Calculated properties

r²SCAN+rVV10 run on rhombohedral UH₂Cl₂ (space group R-3m) finished: magnitude of e²qQ/h at the Cl site = 2.38 MHz, frequency of the uppermost Cl NQR line = 1.20 MHz
r2SCAN run on cubic ordered W₀.₂₅Mo₀.₇₅ (space group Fm-3m) finished: occupation n_5d per W atom = 4.8, centre of gravity of the occupied W 5d states with respect to the Fermi energy = -3.05 eV, occupation n_4d per Mo atom = 5.2, centre of gravity of the occupied Mo 4d states with respect to the Fermi energy = -3.02 eV
r2SCAN run on hexagonal Ba₃CaGa₃ (space group P6₃/mmc) finished: ε1 at 633 nm = 3.4, imaginary permittivity ε″ at 633 nm = 18
r2SCAN run on monoclinic Pr₃AsS₅Cl₂ (space group Cc) finished: electron effective mass at 22° from the normal to the ab plane = 2.8 m0, conduction-band effective mass normal to that direction = 1.5 m0
r²SCAN shifted to the HSE06 gap run on tetragonal Cm₂PoO₂ (space group I4/mmm) finished: refractive index in the long-wavelength limit = 2.83, clamped-ion dielectric permittivity ε(∞) = 8.03, refractive index at a wavelength of 589 nm = 3.25, optical anisotropy Δn in the long-wavelength limit = 0.292, birefringence (λ = 589 nm) = 0.560, E_onset (direct absorption, α = 1/μm) = 1.88 eV
r2SCAN run on orthorhombic YNi₂Ga₃ (space group Cmcm) finished: occupation n_4d per Y atom = 2.1, centre of gravity of the occupied Y 4d states with respect to the Fermi energy = -2.49 eV, occupation n_3d per Ni atom = 8.9, centre of gravity of the occupied Ni 3d states with respect to the Fermi energy = -2.22 eV, occupation n_4s per Ga atom = 1.1, centre of gravity of the occupied Ga 4s states with respect to the Fermi energy = -7.26 eV
HSE06 run on Cu4O(SeO3)3 (space group P-1) finished: calculated direct band gap = 3.28 eV
r2SCAN run on CuAl2Si2O7F2 (space group Pnma) finished: single-crystal elastic constant C44 = 96.5 GPa, single-crystal elastic constant C55 = 92.2 GPa, single-crystal elastic constant C66 = 77.1 GPa
r²SCAN+rVV10 run on triclinic HSCl₇ (space group P-1) finished: electron band mass = 1.20 m0
r2SCAN run on triclinic Na₂SbO(OH)₅ (space group P-1) finished: atomic volume = 9.4 A^3/atom
r2SCAN run on tetragonal Ni₁₂P₅ finished: mean net atomic charge of Ni from Bader analysis = 0.17 e, mean net atomic charge of P from Bader analysis = -0.40 e
r²SCAN+rVV10 shifted to the HSE06 gap run on monoclinic RhAt₃ (space group C2/m) finished: refractive index in the long-wavelength limit = 3.30, clamped-ion dielectric permittivity ε(∞) = 10.9, refractive index at a wavelength of 589 nm = 4.22, optical anisotropy Δn in the long-wavelength limit = 0.214, birefringence (λ = 589 nm) = 0.769, E_onset (direct absorption, α = 1/μm) = 1.49 eV